Calculated properties

elementary step MoO2Cl2* → MoOCl2* + O* on CO-covered Mo(110) with 7.1 preadsorbed CO per nm², 1.12 nm² cell by harmonic transition-state theory on r2SCAN+rVV10//rev-vdW-DF2 (remark: the same calculation in rev-vdW-DF2 missed its lab check on clean surfaces' barriers; may be too fast, as any rise to the separated fragments isn't counted) -> log10 of the reactive uptake coefficient at 300 °C, excluding site blocking by the layer 0.0